{"compound": "monoclinic copper nickel zirconium telluride (CuNiZrTe3)", "space_group": "C2/m", "method": "r²SCAN", "Cu 3d orbital occupancy per atom": 9.8, "centroid of the occupied Cu 3d PDOS (EF = 0) [eV]": -2.80, "Ni 3d orbital occupancy per atom": 8.9, "centroid of the occupied Ni 3d PDOS (EF = 0) [eV]": -1.76, "Zr 4d orbital occupancy per atom": 3.0, "centroid of the occupied Zr 4d PDOS (EF = 0) [eV]": -2.65}
{"compound": "orthorhombic intermetallic MgAu4", "space_group": "Imma", "method": "r²SCAN", "σ_abs/V for a small spherical nanoparticle in water at λ = 400–700 nm [μm²/μm³]": 24, "σ_abs/V for a small spherical nanoparticle in water at λ = 700–1350 nm [μm²/μm³]": 1.9}
{"compound": "C5H11IN2OS", "space_group": "P-1", "method": "r2SCAN+rVV10 shifted to the HSE06 gap", "long-wavelength limit of the optical refractive index n∞": 1.77, "high-frequency dielectric constant": 3.13, "RI at 589 nm": 1.81, "birefringence in the long-wavelength limit": 0.216, "birefringence (λ = 589 nm)": 0.244, "Abbe no.": 27}
{"compound": "Y3Au4Sn2Si2", "space_group": "Immm", "method": "r²SCAN", "intensity reflection coefficient at 450 nm [%]": 50, "intensity reflection coefficient at 550 nm [%]": 52, "intensity reflection coefficient at 633 nm [%]": 54, "intensity reflection coefficient at 650 nm [%]": 54}
{"compound": "tetragonal sodium osmium hydride (Na3OsH7)", "space_group": "P4_2/mnm", "method": "r2SCAN shifted to the HSE06 gap", "E_onset (direct absorption, α = 1/μm) [eV]": 4.12, "theoretical E_onset − Eg [eV]": 0.20, "E_onset (direct absorption, α = 10/μm) [eV]": 5.06, "direct-transition absorption coefficient α(589 nm) [per μm]": 0.00, "ideal solar conversion efficiency of a 0.5 micron thick PV cell without phonon-assisted absorption [%]": 0.0}
{"compound": "rhombohedral AlTa3(PO4)6", "space_group": "R3", "method": "r²SCAN", "energy separation between the two highest valence bands [eV]": 0.02}
{"compound": "orthorhombic intermetallic Ca2Pt3Al5", "space_group": "Cmc2_1", "method": "r²SCAN", "enthalpy of formation [eV per atom]": -0.93}
{"compound": "olivine-type LiCoAsO4", "method": "r2SCAN+U", "maximum sphere-projected spin moment [Bohr magnetons]": 2.61, "energy of the lowest competing magnetic order relative to the lowest altermagnetic order [meV per magnetic atom]": -3.0}